Calculated properties

Q: What does optB88-vdW//rev-vdW-DF2 give for Mo(cyclo[CCHCHCHCH])Cp adsorbed on Mo(111) (remark: the same calculation in rev-vdW-DF2 missed its lab check)?
A: The formation energy, ΔE$_{form}$, using solid Mo, CH$_{4}$ gas and H$_{2}$ gas as references is 8.06 eV.

Task: estimate the rev-vdW-DF2 result for CHCHCCHO/Cu(111) (remark: this method missed its lab check).
Answer: ΔE$_{f}$ (vs. CH$_{4}$(g), H$_{2}$O(g), H$_{2}$(g)) 6.02 eV

Q: What does RPBE//rev-vdW-DF2 give for CHCHC on O-precovered Rh(111) (7.9 O/nm²) (1.01 nm² cell) (remark: the same calculation in rev-vdW-DF2 missed its lab check on clean surfaces; the layer rearranges into a higher form than its reference, and a lower one may exist; the search may have missed a lower arrangement of the layer)?
A: The formation energy (reference species: CH$_{4}$(g), H$_{2}$(g)) is 6.03 eV and the shift in adsorption energy vs. the clean surface (positive if weaker) is 1.79 eV.

Q: What does RPBE//rev-vdW-DF2 give for RuCl₂ on CsCl-structured RuSi(110), mixed Ru/Si termination (remark: the same calculation in rev-vdW-DF2 missed its lab check)?
A: The formation energy, ΔE$_{form}$, using solid Ru, HCl gas and H$_{2}$ gas as references is -0.33 eV.

Task: estimate the hybrid DFT (HSE06) result for a single N-for-O substitution in an amorphous oxide with cation composition In:Ga:Zn = 3:1:2 (at an O site originally bonded to Zn at 1.94 Å, Ga at 1.95 Å, Zn at 2.06 Å, In at 2.24 Å, Fermi level at the conduction band minimum, against ½N2 and ½O2) (remark: a learned potential made the glass; not checked against measurements, and a related check on crystals missed; a single hole may be bound too weakly; one site in one model; may include the glass's own relaxation).
Answer: energy required to form the defect in charge state 0 4.69 eV

Task: estimate the rev-vdW-DF2 result for CH3CCH2 adsorbed on Si/Ti-terminated C54-TiSi2(131) (axes a < b < c) (remark: this method missed its lab check).
Answer: formation energy (reference species: CH$_{4}$(g), H$_{2}$(g)) 1.88 eV

Task: estimate the DFT (r2SCAN) result for interstitial Cl in amorphous In-Ga-Zn oxide (In:Ga:Zn = 1:1:2) (at a site where it rests at charge -1 as a chloride ion, with Cl bonded to Zn at 2.25 Å, Zn at 2.37 Å, Zn at 2.55 Å, Fermi level at the conduction band minimum, against ½Cl2) (remark: a learned potential made the glass; not checked against measurements; one site in one model).
Answer: energy required to form the defect in charge state -1 -0.67 eV

Q: What does DFT (r2SCAN) give for N-doped amorphous In-Zn-O (one N_O, In:Zn = 1:2) (at an O site originally bonded to Zn at 1.88 Å, Zn at 1.92 Å, Zn at 1.94 Å, Zn at 2.12 Å, Fermi level at the conduction band minimum, against ½N2 and ½O2) (remark: a learned potential made the glass; not checked against measurements, and a related check on crystals missed; one site in one model)?
A: The energy required to form the defect in charge state +1 is 4.98 eV.

Q: What does r2SCAN+rVV10//rev-vdW-DF2 give for SiBr2Cl adsorbed on Si-terminated ZrSi2(021) (axes c < a < b) (remark: the same calculation in rev-vdW-DF2 missed its lab check)?
A: The formation energy (gas-phase reference states: HCl, SiH$_{4}$, HBr, H$_{2}$) is -3.72 eV.

Task: estimate the DD-PBE0 result for interstitial F in amorphous In-Zn oxide (In:Zn = 5:1) (mean over sites, Fermi level at the conduction band minimum, against ½F2) (remark: a learned potential made the glass; not checked against measurements).
Answer: energy required to form the defect in charge state -1 -3.04 eV

Q: What does RPBE//rev-vdW-DF2 give for CH$_{3}$C(C)CHC(CH)CH$_{3}$/Ru(0001) (remark: the same calculation in rev-vdW-DF2 missed its lab check)?
A: The formation energy (reference species: CH$_{4}$(g), H$_{2}$(g)) is 7.07 eV.

Task: estimate the DFT (r2SCAN) result for O interstitial defect in amorphous InGaZnO$_{4}$ (at a site where it rests at charge 0 as a peroxide ion, with O bonded to Ga at 1.91 Å, Ga at 2.08 Å, and O bonded to Zn at 2.00 Å, In at 2.17 Å, Fermi level at the conduction band minimum, against ½O2) (remark: a learned potential made the glass; not checked against measurements, and a related check on crystals missed; one site in one model; includes a lasting rearrangement of the glass).
Answer: energy required to form the defect in charge state -2 -0.84 eV